Calculated properties

A 2D form of B1 N1 (Fmm2) (4 layers thick) was studied in HSE06@PBE, where its valence band maximum below the vacuum level equals 6.49 eV.
the Co1 Ge1 Ni1 Si1 (0 1 0) surface (Pmc21) (thickness t = 17.8 Å) was studied in PBE, where its average nearest-neighbor distance equals 2.295 Å, its film thickness measured between the outermost atomic centers equals 16.37 Å and its min. internuclear distance equals 2.240 Å.
the Br1 Cl1 Cs1 Tl1 (1 1 0) surface (P4mm) (thickness t = 6.9 Å) was studied in PBE, where its specific surface energy equals 0.06 J/m2.
Bi2 Cd1 Ge1 (P-4m2) was studied in SCAN (remark: doubtful: it includes the strain energy of another functional's geometry), where its E_f equals 0.20 eV per atom.
Al1 Ga1 In2 O6 (R3) was studied in PBE, where its volume equals 11.1 A^3/atom.
Within PBE+D3(BJ), a 2D form of ordered AlTe0.5Se0.5 (R3m) (2 layers thick) is found to have an average nearest-neighbor distance of 2.550 Å, a geometric thickness (center to center of the outermost atoms) of 13.32 Å and an average interlayer spacing of 8.308 Å.
Within PBE, Ag1 C2 K1 Mo2 (P-6m2) is found to have a lattice parameter along the a axis of 3.157 Å and a lattice constant c of 10.98 Å.
The (0001) surface of Nb2WMo2 (R-3m) (9.2 Å film) was studied in PBE, where its average DOS within approximately ±0.2 eV of the Fermi level equals 0.882 states/eV per atom.